AM05 run on GeSiO4 [P-42_1m, No. 113], +2.4% biaxial strain in the (100) plane finished: harmonic mean of the directional hole effective masses = 1.407 m_0
DFT-PBEsol run on Hf2Zr2GeO10 [R-3m, No. 166] finished: average volume per atom = 10 A^3/atom
DFT-PBEsol run on GeSi5N8 [I-4, No. 82], at 12 GPa finished: lowest zone-centre optic mode frequency (negative when imaginary) = 212.4 1/cm, one-third of the trace of the high-frequency dielectric tensor = 4.802, mean long-wavelength refractive index = 2.191, signed birefringence (n_ε − n_ω) = -0.002
LDA (VWN) run on HfTiSi2 [Cmmm, No. 65] finished: density of states N(E) averaged over approximately E_F ± 0.2 eV = 0.496 states/eV per atom, mean magnitude of the group velocity on the Fermi surface = 4.008 10⁵ m/s
DFT-PBE run on Sr2HfRuO6 [I4/m, No. 87], -1.2% uniaxial strain along [110] finished: density of states N(E) averaged over approximately E_F ± 0.2 eV = 0.280 states/eV per atom, spin polarization near the Fermi level = -98.80 %, largest local magnetic moment (spin contribution) = 1.400 μB, strain energy = 1.829 meV per atom, uniaxial stress σ (positive in tension) = -3.435 GPa
revPBE run on Pb2HfSnO6 [P4/mmm] finished: computed min. direct gap = 2.547 eV
DFT-PBE run on InGaO3 [R32, No. 155], -2.25% biaxial strain in the (0001) plane, other dimensions held finished: CBM effective mass = 0.19 m_0
r2SCAN+D4 run on AuSbPBr [P3m1, No. 156], at 2 GPa finished: average volume per atom = 25 A^3/atom